Computed values

Within transition-state theory on rev-vdW-DF2//r2SCAN+rVV10, the etch step (*Si)2SiCl2 + HCl(g) → (*Si)SiCl3 + *SiH (HCl breaking the Si-Si back bond; once the site has reacted with 1 HCl) on Cl-terminated Si(111) with one Cl per top-layer Si atom (1.15 nm² slab cell) (remark: r2SCAN+rVV10 missed its lab check on barriers; includes the strain of a crowded layer) is found to have a lg(r/s⁻¹) per free surface site at 25 °C, starting from the gas at a pressure of 1 Torr of -36.7, a lg(r/s⁻¹) per free surface site at 250 °C, starting from the gas at a pressure of 1 Torr of -19.7, a lg(r/s⁻¹) per free surface site at 600 °C, starting from the gas at a pressure of 1 Torr of -10.5 and a log10(k/s⁻¹) from the adsorbed state at 25 °C of -30.3. The reaction O-H* + BMe3 → O-BMe2* + CH4 (first ligand exchange) on α-cristobalite SiO$_2$(101) surface with 4.9 single silanol groups/nm² (A$_{cell}$ = 1.63 nm²) was studied in transition-state theory on HSE06-D3(BJ)//r2SCAN+rVV10 with a ωB97M-V cluster correction (remark: r2SCAN+rVV10 missed its lab check on barriers), where its lg(r/s⁻¹) per vacant site for reaction from the gas phase at 100 °C and 1 Torr equals -8.6, its lg(r/s⁻¹) per vacant site for reaction from the gas phase at 200 °C and 1 Torr equals -6.8, its lg(r/s⁻¹) per vacant site for reaction from the gas phase at 300 °C and 1 Torr equals -5.6, its lg(r/s⁻¹) per vacant site for reaction from the gas phase at 400 °C and 1 Torr equals -4.7, its log10(k/s⁻¹) from the adsorbed state at 100 °C equals -2.3 and its log10(k/s⁻¹) from the adsorbed state at 200 °C equals 0.5.